Calculated properties

[r2SCAN] Sr7H12Br2 (space group P-6), Va_H^0 center (14-fold site), pure-element reservoirs, 63-atom supercell: defect formation enthalpy ΔHf = 1.27 eV
[PBEsol] Ca2TiPt3Si4 (space group P-4m2), Va_Ca^0 center, pure-element reservoirs, 30-atom supercell: defect formation enthalpy ΔHf = 3.92 eV